{"formula": "Ti2NSb", "sg": "P63/mmc, No. 194", "xc": "BEEF-vdW", "near-Fermi-level density of states (DOS, window half-width ≈ 0.2 eV) [states/eV per atom]": 0.523}
{"formula": "HfNi2Cu", "sg": "I4/mmm", "xc": "HISS+SOC", "near-Fermi-level density of states (DOS, window half-width ≈ 0.2 eV) [states/eV per atom]": 0.286, "average band velocity magnitude at E_F [10⁵ m/s]": 6.526}